compound, system, theory, remark, electron-impact total ionization cross section (TICS) at 50 eV [Å²], electron-impact total ionization cross section (TICS) at 70 eV [Å²], electron-impact total ionization cross section (TICS) at 100 eV [Å²], electron-impact total ionization cross section (TICS) at 200 eV [Å²], electron-impact total ionization cross section (TICS) at 500 eV [Å²], electron-impact total ionization cross section (TICS) at 1000 eV [Å²]
gaseous Hf(NHMe)(NMe2)3, name: tris(dimethylamido)(methylamido)hafnium, binary-encounter-Bethe (BEB) theory on Hartree-Fock orbitals with an ωB97M-V threshold, not checked against measurements, 30.6, 32.7, 32.0, 25.6, 15.1, 9.14
gaseous Mg(NMe2)2, name: bis(dimethylamido)magnesium, binary-encounter-Bethe (BEB) theory on G0W0 levels//ωB97X-D3(BJ), not checked against measurements, 20.1, 20.9, 20.1, 15.6, 9.04, 5.44